DFT results

According to PBE0-D3(BJ)//ωB97X-D3(BJ), the gas-phase dissociation Fe(CO)4(NCMe) → Fe(CO)4 + MeCN (NCMe: acetonitrile) (remark: not checked against measurements; the double hybrid and the other functionals disagree; a ground state's spin is unsure) has a bond strength (BDE, 0 K) of 0.93 eV.